DFT results

TaW3S8, free-standing 2D crystal by GGA-PBE → calculated energy gap 0.00 eV
alpha-quartz silica by HSE06@PBE → calculated energy gap 7.67 eV [measured: band gap = 9.0 eV (quartz, approximate)]
1T-SnSe2 (space group P-3m1), sheet, 2 layers by HSEsol → calculated energy gap 1.26 eV [measured: bulk SnSe2 (P-3m1): band gap = 1.0 eV]
(110) VAuZn2 surface (space group P4/mmm), 5.8 Å film by GGA-PBEsol → calculated energy gap 0.00 eV